First-principles data

| crystal | system | functional | remark | segregation energy relative to a substitutional site in bulk Al (negative = favorable segregation) [eV] |
|---|---|---|---|---|
| Ti at the Σ5 (310)[001] symmetric tilt grain boundary in fcc Al | substituting for Al 1.8 Å from the boundary plane, one solute atom per 1.01 nm² | r2SCAN | this method missed its lab check; may depend on the cell's size | 0.35 |